[r²SCAN] Gd₂CoSi₂ in C2/m: C11 = 150 GPa, C12 = 71.7 GPa, C13 = 46.9 GPa, C22 = 177 GPa, C23 = 33.5 GPa, C33 = 160 GPa
[r²SCAN] FeNiPd in I4mm: C11 = 284 GPa, C12 = 109 GPa, C13 = 166 GPa, C33 = 246 GPa, C44 = 99.6 GPa, C66 = 41.8 GPa
[r²SCAN] CaAgGa₃ in I4mm: C11 = 99.9 GPa, C12 = 26.5 GPa, C13 = 61.7 GPa, C33 = 105 GPa, C44 = 26.4 GPa, C66 = 32.6 GPa
[r2SCAN+rVV10] CoFeS₂ in Aem2: C11 = 94.2 GPa, C12 = 34.4 GPa, C13 = 14.3 GPa, C22 = 110 GPa, C23 = 21.5 GPa, C33 = 30.4 GPa
[r²SCAN] Ti₂CoIr₂CuAl₂ in P-4m2: C11 = 342 GPa, C12 = 94.9 GPa, C13 = 167 GPa, C33 = 265 GPa, C44 = 125 GPa, C66 = 51.4 GPa
[r²SCAN] Zr₂MoO₄(PO₄)₂ in Pbcn: C11 = 84.0 GPa, C12 = 30.8 GPa, C13 = 32.8 GPa, C22 = 137 GPa, C23 = 73.2 GPa, C33 = 146 GPa
[r2SCAN+rVV10] Nd2(C2O4)3·6H2O in P-1: C44 = 28.8 GPa, C55 = 18.3 GPa, C66 = 9.3 GPa, C14 = 9.7 GPa, C15 = -10.9 GPa, C16 = 10.4 GPa
[r²SCAN] RhAgZn₆ in Pmm2: C44 = 26.3 GPa, C55 = 52.2 GPa, C66 = 34.4 GPa